Simulation summary

crystal, system, theory, remark, ²⁷Al C_Q [MHz], atomic spin population (Voronoi partitioning) [electrons]
w-aluminium nitride, "Mg_Al–Mg_Al pair, charge 0, spin 1, about Cs symmetry, nucleus: Al with 4 N at 1.89 to 1.90 Å, 5.76 Å from the atom with the most spin", PBEsol on HSE06 geometries, -, 1.51, -0.002
sapphire (aluminum(III) oxide), "Zn_Al–Zn_Al pair, charge 0, spin 1, about Ci symmetry, nucleus: Al with 6 O at 1.84 to 2.00 Å, 1.85 Å from the atom with the most spin, mean of 2 alike", PBEsol on HSE06 geometries, "HSE06, which gave the structure, may spread the hole too far", 2.83, -0.002